Computed values

Calculations on B3N2As in C2/m with rev-vdW-DF2 yield a mean distance between the arsenic site and the 3 closest atoms of 2.199 angstrom.